Simulation summary

Task: estimate the DFT (r2SCAN) result for O solute in Pt at 700 K.
Answer: segregation energy at the deepest site -1.077 eV and volume added per dissolved atom 0.959 Å³

Q: What does DFT (r2SCAN) give for P solute in Pt at 800 K?
A: The segregation energy at the deepest site is -2.202 eV and the volume added per dissolved atom is 1.052 Å³.

Task: estimate the DFT (r2SCAN) result for H solute in Co at 550 K.
Answer: segregation energy at the deepest site -0.330 eV and volume added per dissolved atom 2.351 Å³